Calculated properties

Within optB88-vdW on rev-vdW-DF2 geometries, an ordered monolayer of the thiol C10H5F17S (R-SH → RS* + H*, R = 1H,1H,2H,2H-perfluorodecyl, H* on a surface anion) on bare tetragonal SrTiO3(001), TiO2-ended (remark: not checked against measurements; a small difference, which magnifies errors) is found to have a grafting energy per additional molecule between grafting densities of 1.65 and 2.20 nm⁻² (negative = favourable) of -1.1 eV and a grafting energy per additional molecule between grafting densities of 2.20 and 3.30 nm⁻² (negative = favourable) of -2.2 eV.
Within binary-encounter-Bethe (BEB) theory on G0W0 levels//ωB97X-D3(BJ), gaseous FeH(CO)4 (name: tetracarbonylhydridoiron) (remark: not checked against measurements) is found to have a total electron ionization cross section at 10 eV of 0.219 Å², a total electron ionization cross section at 12 eV of 0.710 Å², a total electron ionization cross section at 15 eV of 1.49 Å², a total electron ionization cross section at 20 eV of 4.02 Å², a total electron ionization cross section at 30 eV of 8.93 Å² and a total electron ionization cross section at 50 eV of 13.7 Å².
SiCl₄* dissociation into SiCl₃* and Cl* on the Si-terminated (112) surface of tetragonal MoSi₂ with 14.5 preadsorbed F atoms per nm² (1.24 nm² cell) was studied in harmonic transition-state theory on r2SCAN+rVV10//rev-vdW-DF2 (remark: the same calculation in rev-vdW-DF2 missed its lab check on clean surfaces' barriers; the layer has a lower arrangement that the search missed; the saddle has no imaginary mode on a rigid slab; the surface itself rearranges; may include a further rebuilding of the surface; the saddle is mainly another motion than the bond's breaking; may be too fast, as any rise to the separated fragments isn't counted), where its decadic logarithm of the reactive sticking coefficient at 300 °C in the absence of blocking by the layer equals -29.9.
Within RPBE//rev-vdW-DF2, OH adsorbed on Rh(111) precovered with 1.9 (EtCp) per nm² (1.57 nm² cell) (remark: the same calculation in rev-vdW-DF2 missed its lab check on clean surfaces) is found to have a formation energy (reference species: H₂O(g), H₂(g)) of 0.52 eV.
A loss peak (mostly the O-H stretch of hydrogen-bonded OH bonded to Si) in the infrared difference spectrum (after less before, reacting groups only, field normal to the surface, 20 cm-1 line width) of the step O-HfCl3* + glycol → O-HfCl2(OCH2CH2OH)* + HCl (earlier: HfCl4 binds at O-H and loses Cl as HCl) on (101) surface of α-cristobalite SiO₂ with 4.9 Q³ silanols/nm² (1.6 nm² cell) was studied in r2SCAN+rVV10 (remark: not checked against measurements; the product may have lower forms), where its lost infrared intensity, normalised to one cell and quoted for a single line of matching height equals 110 km/mol.
Within r2SCAN+rVV10, the etch step (*Ge)2(*GeI)GeI + I(g) → (*Ge)2GeI2 + *GeI• (I• breaking the Ge-Ge dimer bond) on Ge(100)-(2×1):I with one I on each dimer atom (1.28 nm² cell) (remark: not checked against measurements; without the halogen atom's spin-orbit coupling) is found to have an adsorption energy before reaction (negative if bound) of -0.58 eV.
Within rev-vdW-DF2, solid C12H24B2O4 (SMILES CC1(C)OB(B2OC(C)(C)C(C)(C)O2)OC1(C)C) (molecular crystal, space group P21/c, 2 formula units per primitive cell, an ordered model of a disordered crystal) (remark: this method missed its lab check on differences between like compounds; probably too high, as the crystal has no thermal expansion or disorder; a very soft mode may overstate the entropy and pressure) is found to have an entropy of sublimation at 298 K and 1 bar of 218 J/(mol K).
Within a mean-field microkinetic model on optB88-vdW//rev-vdW-DF2 (worse than guessing on published processes), thermal ALD of CuAl2 on Al/Cu-terminated θ-CuAl2(101) from Cu(P(CH3)3)(acac), then Al(C2H5)3 (doses: 10 Pa for 2 s then 100 Pa for 10 s, with 5 s purges, acac: acetylacetonate) (remark: this model missed its lab check; growth from the precursor alone may be false; the precursor already loosens a ligand as it lands; the model has no sink for the precursor's carbon, so any that stays limits growth; saturation is unsure, as dense layers rebuild the surface; no growth of CuAl2, with solid Al2O3 favoured; that may be false, as this functional puts deposition too far uphill) is found to have a net Al atom uptake per ALD cycle at 100 °C of 0.00 atoms/nm² and a net Cu atom uptake per ALD cycle at 100 °C of 0.00 atoms/nm².
Within PBE0-D3(BJ)//ωB97X-D3(BJ), the gas-phase ligand exchange SiH3N(CH3)2 + SiH(CH3)3 → SiH4 + Si(CH3)3(N(CH3)2) (remark: not checked against measurements) is found to have an activation enthalpy ΔH‡ at 298 K for the singlet pathway from isolated reactants of 103.7 kJ/mol.
Zr on Al's site next to a vacancy of Al in wurtzite AlN (space group P63mc) (charge -1, spin 1/2, about C1 symmetry, nucleus: Al with 4 N at 1.87 to 1.89 Å, 1.87 Å from the atom with the most spin) was studied in DD-PBE0 on HSE06 geometries, where its N↑ − N↓ in the atom's Voronoi cell equals 0.002 electrons.
Within r2SCAN+rVV10 on r2SCAN geometries, one impact of a neutral 25 eV Ne atom on initially bare Si(100), with buckled dimers (p(2×2)), after adding 13.5 F per nm² (incident along the normal, on a line that passes 0.72 Å from F 1.0 Å above the top and 1.81 Å from Si 0.2 Å below the top, slab at 0 K, at the moment of the greatest force on the projectile) (remark: not checked against measurements; one trajectory, not a mean) is found to have a potential energy U, with U = 0 for the slab at rest and the projectile infinitely far away of 9.40 eV.
a single Ti adatom at a close-packed step on vicinal Ta(110) was studied in PBEsol (remark: the same calculation in r2SCAN+rVV10 missed its lab check on metal adatoms; functionals disagree on its spin), where its adatom binding energy at the foot of the step, relative to the free atom (negative if bound) equals -6.175 eV.